Computed values

D022 vanadium trialuminide, substitutional Ir impurity at the vanadium site (Ir_V), sublattice concentration 1/9 | PBEsol | density of states within about 0.4 eV of the Fermi level: 0.342 states/eV per atom
cubic GaCoFeCr (space group F-43m, No. 216), (110)-oriented surface, 8.0 Å thick | PBEsol (remark: doubtful) | mean distance to the nearest neighbour: 2.344 Å | distance between the film's outermost nuclei: 6.486 Å | shortest distance between two atoms: 2.248 Å
CuSnSb (space group F-43m), (110) surface, 4.6 Å film | r2SCAN | surface energy: 0.41 J/m²
hexagonal In3Rh2Sc3 (space group P-62m, No. 189) | HSE06 | density of states within about 0.4 eV of the Fermi level: 0.487 states/eV per atom
trigonal In3Au4Sb3 (space group P3m1, No. 156), (11-20)-oriented surface, 4.6 Å thick | PBEsol | density of states within about 0.2 eV of the Fermi level: 0.488 states/eV per atom
orthorhombic Al2Ir (space group Cmcm, No. 63), (001)-oriented surface, 17.8 Å thick | PBEsol | work function: 4.28 eV
Co5Ag3 (space group P1), Mg substituting for Ag (next to 6 Ag and 6 Co), 1 in 12 | r2SCAN | density of states within about 0.4 eV of the Fermi level: 0.692 states/eV per atom | spin polarisation near the Fermi level: -62.71 % | net spin moment of the cell: 36.42 μB | largest spin moment on one atom: 1.960 μB
monoclinic HgPbSn4Se6 (space group C2/m, No. 12) | BEEF-vdW (remark: doubtful: it includes the strain energy of another functional's geometry) | energy of mixing from Sn5HgSe6 and Pb5HgSe6 in the C2/m structure: 2.959 meV/atom
tetragonal SnNbY (space group P4/nmm, No. 129), (100)-oriented surface, 4.2 Å thick | r2SCAN | surface energy: 1.55 J/m²
trigonal NbTa5C3 (space group P3m1, No. 156), substitutional Mo impurity at the Ta site (Mo_Ta) (site 4 of 5), sublattice concentration 1/20 | r2SCAN | substitution energy: 0.94 eV
Mn5FeGe3 (space group P63/mcm), Cu substituting for Mn (11-fold site), 1 in 20 | r2SCAN | density of states within about 0.4 eV of the Fermi level: 0.562 states/eV per atom | spin polarisation near the Fermi level: -41.46 % | net spin moment of the cell: 72.21 μB | largest spin moment on one atom: 3.578 μB
tetragonal Ga4Mn2Y (space group I4/mmm, No. 139), (101)-oriented surface, 12.1 Å thick | HSE06 | calculated band gap: 0.00 eV